Computed values

- Hf3Zr2Ge3 (P63/mcm): DFT-r2SCAN density 10.08 g/cm³, energy above competing phases 28 meV/atom, cohesive energy 6.07 eV/atom, states at Fermi level 0.41 per eV per atom
- Ga₄Sb₃As (I4̄2m): r2SCAN+rVV10 density 5.56 g/cm³, energy above competing phases 15 meV/atom, cohesive energy 3.20 eV/atom
- Hf₄BN₃ (I4/mmm): r2SCAN+rVV10 density 13.22 g/cm³, cohesive energy 7.67 eV/atom, states at Fermi level 0.223 per eV per atom
- Nb₅₄P (P4/mmm), no spin: DFT-r2SCAN density 8.43 g/cm³, cohesive energy 6.39 eV/atom, states at Fermi level 1.258 per eV per atom
- AlPd₂Y (P6₃/mmc): DFT-r2SCAN density 7.30 g/cm³, energy above competing phases -9 meV/atom, cohesive energy 4.94 eV/atom, states at Fermi level 0.54 per eV per atom
- CuPrGe₂ (Cmcm): DFT-r2SCAN density 7.42 g/cm³, energy above competing phases 0 meV/atom, states at Fermi level 0.22 per eV per atom
- C15 Cr₂Hf, no spin: DFT-r2SCAN density 10.69 g/cm³, cohesive energy 4.35 eV/atom, states at Fermi level 0.498 per eV per atom [experiment: Cr2Hf (C14, P63/mmc): density = 10.2 g/cm³]
- L12 Pt₃Zr (Pm3̄m): DFT-r2SCAN density 17.27 g/cm³, energy above competing phases 14 meV/atom, cohesive energy 6.77 eV/atom, states at Fermi level 0.11 per eV per atom
- LiVSi2O6 (P21/c): r2SCAN+U density 3.38 g/cm³, energy above competing phases -15 meV/atom
- Rh2HfSn (I4/mmm): DFT-r2SCAN density 12.52 g/cm³, energy above competing phases 3 meV/atom, cohesive energy 5.96 eV/atom, states at Fermi level 0.30 per eV per atom
- orthorhombic Zr₃N₄: DFT-r2SCAN density 6.29 g/cm³, energy above competing phases -27 meV/atom, cohesive energy 6.97 eV/atom [experiment: Zr3N4 (cubic (c-Zr3N4), I-43d): density = 7.15 g/cm³]
- Ce₄AsS₃ (I4/mmm): r2SCAN+rVV10 density 6.05 g/cm³, energy above competing phases 0 meV/atom, cohesive energy 5.91 eV/atom, states at Fermi level 0.68 per eV per atom
- CoBa₂O₄ (Pnma): DFT-r2SCAN density 5.62 g/cm³, cohesive energy 5.17 eV/atom
- Bi (Fm3̄m), no spin: DFT-r2SCAN density 11.08 g/cm³, cohesive energy 1.97 eV/atom, states at Fermi level 0.698 per eV per atom [experiment: Bi (R-3m): cohesive energy = 2.15 eV per atom (0 K); Bi (rhombohedral, R-3m): density = 9.78 g/cm³ (293 K)]
- Al₁₅OsC₈ (P3m1): DFT-r2SCAN density 3.67 g/cm³, energy above competing phases 342 meV/atom, cohesive energy 5.04 eV/atom, states at Fermi level 0.20 per eV per atom
- Bi3SiS6 (Cmc21): r2SCAN+rVV10 density 5.70 g/cm³, energy above competing phases 99 meV/atom, cohesive energy 3.52 eV/atom, states at Fermi level 0.47 per eV per atom
- Sm₂O₂Te (I4/mmm): DFT-r2SCAN density 7.46 g/cm³, energy above competing phases -159 meV/atom
- Rh4Ge (Cmmm): DFT-r2SCAN density 10.76 g/cm³, energy above competing phases 193 meV/atom, cohesive energy 5.22 eV/atom, states at Fermi level 1.18 per eV per atom
- TlZr₃O (Cmcm): DFT-r2SCAN density 8.86 g/cm³, energy above competing phases 43 meV/atom, cohesive energy 5.63 eV/atom, states at Fermi level 0.53 per eV per atom
- Sc₂Nd₂BaO₇ (P4₂/mnm): r2SCAN+rVV10 density 6.14 g/cm³, energy above competing phases -33 meV/atom
- HfSbTe (Immm): r2SCAN+rVV10 density 9.45 g/cm³, energy above competing phases -22 meV/atom, cohesive energy 4.76 eV/atom, states at Fermi level 0.15 per eV per atom
- AgPdHf₄ (P4/mmm): r2SCAN+rVV10 density 13.09 g/cm³, energy above competing phases 2 meV/atom, cohesive energy 6.04 eV/atom, states at Fermi level 0.58 per eV per atom
- TaFe2 (P63/mmc): DFT-r2SCAN density 12.00 g/cm³, energy above competing phases -9 meV/atom, cohesive energy 5.85 eV/atom, states at Fermi level 0.84 per eV per atom
- Cu2BeGeSe4 (I-42m): r2SCAN+rVV10 density 5.43 g/cm³, energy above competing phases 35 meV/atom, cohesive energy 3.80 eV/atom